Computed values

| Crystal | Symmetry | System | Theory | Result |
|---|---|---|---|---|
| Ag3TlZrS4 | P-43m, no. 215 | +0.5% biaxial strain in the (001) plane | HSE06 | ρ 4.906 g/cm³; avg. NN distance r_NN 2.560 Å; shortest Ag–X distance (X in the first shell) 2.641 Å; longest Ag–X distance (X = first-shell neighbor) 2.649 Å; out-of-plane strain ε_⊥ for the (001) orientation -0.375 % |
| TaMoO5 | P4/nmm, no. 129 | - | r2SCAN | ρ 6.083 g/cm³; avg. NN distance r_NN 1.822 Å; lattice constant a 7.028 Å; unit-cell edge length c 3.945 Å; average distance from the Ta site to its first coordination shell 1.869 Å |